First-principles data

compound, space group, system, theory, remark, result
Pd2Si, P-62m, He migration by the interstitial mechanism, RPBE on rescaled r2SCAN geometries, not checked against measurements, migration barrier for diffusion in three dimensions (without zero-point energy) 1.98 eV; migration barrier for diffusion in three dimensions (with zero-point energy from r2SCAN) 1.97 eV
gaseous AsMe2(OSiMe3), -, name: dimethyl(trimethylsiloxy)arsine, binary-encounter-Bethe (BEB) theory on G0W0 levels//ωB97X-D3(BJ), this method missed its lab check, peak total electron-impact ionization cross section 25.3 Å²